Computed values

crystal; space group; system; method; result
NbS₂; -; nanosheet, bilayer, one layer rotated by 180°, S directly above S; PBE+D3(BJ); work function 5.4 eV
orthorhombic TiAlW₄; Cmme; superlattice with a 2 + 2 repeat; GGA-PBEsol; "density 14.46 g/cm³; mean distance to the nearest neighbour 2.693 Å; lattice constant a 3.151 Å; lattice constant b 4.482 Å; lattice constant c 26.35 Å; mean distance from Ti to its 8 nearest neighbours 2.737 Å"
In₂S₃; -; nanosheet; PBE+D3(BJ); "lattice constant a 3.803 Å; mean distance to the nearest neighbour 2.584 Å; height between the outermost atoms 6.053 Å"
InTe; -; sheet, two layers, parallel, Te over Te; DFT-LDA; ionization energy 5.4 eV